Formula & Space group & Method & Remark & Energy advantage of parallel spin alignment over the best alternative arrangement [meV per magnetic atom] \\
\hline
MnO$_{12}$V$_{5}$ & Pm & r²SCAN+U & - & 4 \\
C$_{2}$NiPa & P4/nmm & r²SCAN & - & -7 \\
BiMnO$_{4}$Pb & P2$_{1}$/c & r²SCAN+U & - & -32 \\
Li5Ti8O16 & P-42m & r²SCAN & the magnetic order is undecided & 4 \\
CrMnSi$_{4}$ & C222 & r²SCAN & the magnetic order is undecided & 0.0 \\
F$_{3}$Ge$_{5}$Li$_{13}$Ni$_{6}$O$_{21}$ & Cm & r²SCAN & - & -89 \\
Mg$_{3}$Mn$_{2}$Mo$_{7}$N$_{14}$OZn$_{3}$ & P3m1 & r²SCAN & - & -170 \\
FeGaRh2O6 & R3 & r²SCAN+U & - & -2 \\
K2FeO3 & C2/c & r²SCAN+U & - & -62 \\
O$_{9}$Ta$_{2}$V$_{4}$ & P$\bar{3}$c1 & r²SCAN+U & - & -184 \\